Calculated properties

At the r2SCAN+rVV10 level, the etch step (*Si)2(*SiH)CH + HCl(g) → (*Si)(*SiH)CH2 + *SiCl (HCl breaking the C-Si back bond; C in place of the reacting Si atom) on Si(100)-(2×1):H with one H per dimer atom (1.18 nm² cell) shows a change in zero-point energy from the adsorbed reactant to the transition state of -0.06 eV, a zero-point vibrational energy (ZPVE) contribution to the transition state energy relative to isolated reactants of -0.02 eV, a change in zero-point energy upon adsorption, before reaction of 0.04 eV and a ΔE_ZPE for forming the product from the separated reactants of 0.14 eV.
At the PBEsol on rescaled r2SCAN geometries level, a free-standing 1.32 nm diameter [110] nanowire of cobalt disilicide in Fm-3m (41 atoms per repeat, as Co14Si27, 300 K, current along the wire) (remark: not checked against measurements; functionals differ widely on its moments; its moments gain little, and may vanish with more k-points) shows a ballistic conductance of 10.5 G₀, a ballistic conductance per unit cross-sectional area of 0.595 ×10¹⁵ S/m², a ratio of ballistic conductance per cross-sectional area to that of the bulk of 0.740 and a (σ/τ)/(σ/τ)_bulk at equal constant τ of 0.387.